Calculated properties

| crystal | theory | remark | minimum energy thermochemically required for the reaction at 0 K [eV] |
|---|---|---|---|
| gas-phase ion-pair process e⁻ + AsO(OH) → AsO⁺ + OH⁻ + e⁻ | r²SCAN-D4//ωB97X-D3(BJ) | not checked against measurements | 10.79 |
| electron-attachment-induced cleavage of vapor-phase RuOCl₂ into neutral RuCl₂ and the atomic oxygen anion | PBE0-D3(BJ)//ωB97X-D3(BJ) | not checked against measurements; a ground state's spin is unsure | 2.68 |
| the gas-phase dissociative ionization e⁻ + SiCl(NHMe) → SiCl⁺ + NHMe + 2 e⁻ | B2GP-PLYP-D3(BJ)//ωB97X-D3(BJ) | not checked against measurements | 11.55 |
| electron-attachment-induced cleavage of vapor-phase MoBr₄ into neutral MoBr₃ and the atomic bromine anion | r²SCAN-D4//ωB97X-D3(BJ) | not checked against measurements | -0.20 |
| the gas-phase ion-pair formation e⁻ + MnH(CO) → Mn(CO)⁺ + H⁻ + e⁻ | CCSD(T)//ωB97X-D3(BJ) | not checked against measurements; spin-contaminated | 8.25 |
| gas-phase ion-pair process e⁻ + SiH₃(NH₂) → SiH₃⁺ + NH₂⁻ + e⁻ | CCSD(T)//ωB97X-D3(BJ) | not checked against measurements | 11.71 |
| gas-phase dissociative ionization e⁻ + BMe2(OH) → BMe2 + OH⁺ + 2 e⁻ | CCSD(T)//ωB97X-D3(BJ) | not checked against measurements | 19.32 |
| the gas-phase dissociative ionization e⁻ + ScH2 → ScH⁺ + H + 2 e⁻ | ωB97M-V//ωB97X-D3(BJ) | not checked against measurements | 8.96 |